DFT results

Crystal	Symmetry	System	Theory	Result
orthorhombic Rb2PdP2	Cmcm, orthorhombic	-	LDA	computed widest gap near the Fermi level 1.173 eV; computed gap between filled and empty levels 1.173 eV
Mo2CoB2	Immm	-	MACE-MPA-0 (machine-learned potential)	formation energy -0.51 eV/atom
tetragonal TaMnIr2	P4/mmm, tetragonal	Pb_Ta defect, 1 out of 8	GGA-PBEsol	substitution energy 3.22 eV
Zn5S2SeTe2	Cm	neutral Se interstitial, 30-atom cell	SOGGA	computed widest gap near the Fermi level 1.086 eV; computed gap between filled and empty levels 1.086 eV